Calculated properties

Crystal  Case  Theory  Remark  Gibbs energy of the reactant complex relative to the separated reactants (25 °C) [kJ/mol]  Gibbs energy of the first transition state relative to the separated reactants (Si-O forms, 25 °C) [kJ/mol]  Gibbs energy of the intermediate relative to the separated reactants (adduct, 25 °C) [kJ/mol]  Gibbs energy of the second transition state relative to the separated reactants (Si-N breaks, 25 °C) [kJ/mol]  Gibbs energy of the product complex relative to the separated reactants (25 °C) [kJ/mol]
cleavage of the Si–N bond of the silicon nitride cluster model Si(OH)3-NH2 by H3PO4 in aqueous solution  2 further explicit waters, etchant at 1 mol/L, associative path  PBE0-D3(BJ)/SMD//B3LYP-D4  this method missed its lab check  -24.0  -6.3  -37.3  -10.1  -74.9